Simulation summary

formula & system & theory & remark & result \\
\hline
α-cristobalite SiO₂(101) with a single-silanol density of 4.9 nm⁻² & reaction O-H* + SiI4 → O-SiI3* + HI (first ligand exchange), 1.63 nm² cell & transition-state theory on rev-vdW-DF2//r2SCAN+rVV10 & r2SCAN+rVV10 missed its lab check on barriers & log10(k/s⁻¹) from the adsorbed state at 300 °C 2.9; log10(k/s⁻¹) from the adsorbed state at 400 °C 4.3 \\
clean Si(111)-2×2 with adatoms & reaction B(CH3)3(g) → B(CH3)2* + CH3* (dissociative adsorption; B(CH3)2 goes to the Si rest atom and CH3 to the Si adatom) at an adatom and the nearest rest atom (bare Si and bare Si), 1.54 nm² cell & transition-state theory on rev-vdW-DF2//r2SCAN+rVV10 & r2SCAN+rVV10 missed its lab check on barriers & log10(k/s⁻¹) from the adsorbed state at 400 °C 6.5; log10(k/s⁻¹) from the adsorbed state at 600 °C 8.0; log10(k/s⁻¹) from the adsorbed state at 800 °C 8.9; log10(k/s⁻¹) from the adsorbed state at 1000 °C 9.6 \\